Simulation summary

CaLaHfB₃N₆ [P1̄] was studied in HSE06, where its calculated VBM–CBM gap equals 3.62 eV.
Within r2SCAN+U, the (021) surface plane of manganese iron fluoride (MnFeF₅) [P2₁/c] is found to have a specific surface energy of 0.60 J m⁻².
Within r²SCAN, Ca2Mn2P3H [Cmcm] is found to have a formation enthalpy of -0.92 eV/atom.
the Zr-Cr-Co compound Zr₈CrCo₁₅ [R3̄m] was studied in r²SCAN, where its mean atomic volume equals 14.1 A^3/atom.
Within r²SCAN, chromium zinc nitride (Cr₃Zn₂N) [P4₁32] is found to have a mean atomic volume of 12.0 A^3/atom.
Sr3Y2Sb4 [P1] was studied in r2SCAN+rVV10, where its magnetic moment per atom equals 0.00 μB/atom.
Sc2MgFe [I4/mmm] was studied in r²SCAN, where its formation enthalpy equals 0.10 eV/atom.
Within r²SCAN, zinc iron sulfide (Zn₃Fe₄S₉) [P1] is found to have a G-modulus of 22 GPa and an E-modulus of 54 GPa.